formula, space group, theory, result
tetragonal HfPdZn4, "P4/mmm, tetragonal", PET-MAD-S 1.6 (machine-learned potential), c44 71.40 GPa; Poisson's ratio ν_H in the Hill approximation 0.333
trigonal Sr3SSe2, "P-3m1, trigonal", PET-MAD-S 1.6 (machine-learned potential), c44 38.37 GPa; Poisson's ratio ν_H in the Hill approximation 0.227; longitudinal acoustic velocity (polycrystalline average) 4.601 km/s; polycrystalline transverse sound velocity 2.736 km/s; Debye temperature (elastic) 291.1 K